{"formula": "rhombohedral Y2BiTe", "sg": "R-3m", "case": "(11-20) slab, film thickness 8.7 Å", "xc": "r²SCAN+D3(BJ)-ATM+SOC", "electronic density of states near the Fermi level (within about 0.2 eV) [states/eV per atom]": 0.612}
{"formula": "orthorhombic BaPd5Ga2", "sg": "Immm", "xc": "SOGGA", "electronic density of states near the Fermi level (within about 0.2 eV) [states/eV per atom]": 0.304}